First-principles data

orthorhombic Y3SbO7 (space group Cmcm), iridium at the antimony position, 1 in 4 / r2SCAN meta-GGA / total magnetization of the cell 2 Bohr magnetons / largest local spin magnetic moment μ_spin 1.040 Bohr magnetons
orthorhombic Si2CN4 (space group Aea2), manganese at the silicon position, 25% Mn / DFT (PBEsol) / total magnetization of the cell 3 Bohr magnetons
monoclinic NiS6F2 (space group C2/m), palladium at the nickel position, 1 in 4 / rVV10 (remark: not the ground state; doubtful: the moment doesn't fit the electron count, so bands are partly filled on this k-mesh) / total magnetization of the cell 6.793 Bohr magnetons / largest local spin magnetic moment μ_spin 1.546 Bohr magnetons
tetragonal AlZn2LiO4 (space group I-42m), neutral missing zinc atom, 40-atom cell / OFR2 / total magnetization of the cell 2 Bohr magnetons / largest local spin magnetic moment μ_spin 0.287 Bohr magnetons
rhombohedral K2RbSbBr6 (space group R3), neutral missing potassium atom (site 1 of 2), 40-atom cell / r²SCANh / total magnetization of the cell 1 Bohr magnetons
orthorhombic Ti4Bi2NaKO12 (space group Amm2), germanium at the bismuth position (site 2 of 2), 1 in 4 / vdW-DF-cx / total magnetization of the cell 1 Bohr magnetons / largest local spin magnetic moment μ_spin 0.478 Bohr magnetons
α-MoNiO4, manganese at the nickel position (site 1 of 2), 1 in 4 / MVS / total magnetization of the cell 11 Bohr magnetons / largest local spin magnetic moment μ_spin 4.368 Bohr magnetons
TlZnCl3 (space group Cc), Te substituting for Cl (site 2 of 3), 1 in 18 / DFT-LDA / total magnetization of the cell 1 Bohr magnetons / largest local spin magnetic moment μ_spin 0.754 Bohr magnetons
trigonal ordered Ga0.5Al0.5As (space group P3m1), tin at the gallium position (site 1 of 3), 1 in 12 / DFT (PBEsol) (remark: doubtful) / total magnetization of the cell 0.314 Bohr magnetons / largest local spin magnetic moment μ_spin 0.022 Bohr magnetons
Mg3HgZn2Te6 (space group P3m1), Tl substituting for Hg, 1 in 4 / mBEEF (remark: doubtful: the moment doesn't fit the electron count, so bands are partly filled on this k-mesh) / total magnetization of the cell 0.556 Bohr magnetons / largest local spin magnetic moment μ_spin 0.103 Bohr magnetons
Ca8AuBi5 (space group I-4), neutral Ca-on-Bi antisite (site 2 of 2), 28-atom cell / optB86b-vdW (remark: doubtful) / total magnetization of the cell 0.382 Bohr magnetons / largest local spin magnetic moment μ_spin 0.025 Bohr magnetons
monoclinic Al2CaO4 (space group P21/m), cerium at the calcium position, 1 in 4 / MVS / total magnetization of the cell 2.002 Bohr magnetons / largest local spin magnetic moment μ_spin 1.423 Bohr magnetons
trigonal Ga5InN3As3 (space group P3m1), carbon at the nitrogen position (site 1 of 3), 1 in 12 / r²SCAN+rVV10 (remark: doubtful: the moment doesn't fit the electron count, so bands are partly filled on this k-mesh) / total magnetization of the cell 0.771 Bohr magnetons / largest local spin magnetic moment μ_spin 0.085 Bohr magnetons
CaPS3, Se substituting for P in a sheet, 1 in 6 / HLE17 / total magnetization of the cell 1 Bohr magnetons
Fe2PtNi (space group I4/mmm), neutral Pt vacancy, 32-atom cell / r²SCAN+rVV10 (remark: doubtful) / total magnetization of the cell 56.69 Bohr magnetons
rhombohedral In2MgGeO6 (space group R3), nitrogen at the oxygen position (site 2 of 2), 1 in 24 / r²SCAN+rVV10 / total magnetization of the cell 1 Bohr magnetons / largest local spin magnetic moment μ_spin 0.670 Bohr magnetons
tetragonal MgK2Cl2I2 (space group I4/mmm), neutral missing potassium atom, 35-atom cell / HISS / total magnetization of the cell 1 Bohr magnetons
hexagonal MoW2Se2Te4 (space group P-6m2), niobium at the molybdenum position, 1 in 4 / TM (remark: doubtful: the moment doesn't fit the electron count, so bands are partly filled on this k-mesh) / total magnetization of the cell 0.545 Bohr magnetons / largest local spin magnetic moment μ_spin 0.074 Bohr magnetons
Rb2CN2 (space group C2/m), neutral Rb interstitial, 35-atom cell / optB88-vdW / total magnetization of the cell 1 Bohr magnetons / largest local spin magnetic moment μ_spin 0.261 Bohr magnetons
trigonal GaNbF6 (space group P312), neutral missing fluorine atom, 24-atom cell / r2SCAN meta-GGA / total magnetization of the cell 0.999 Bohr magnetons / largest local spin magnetic moment μ_spin 0.804 Bohr magnetons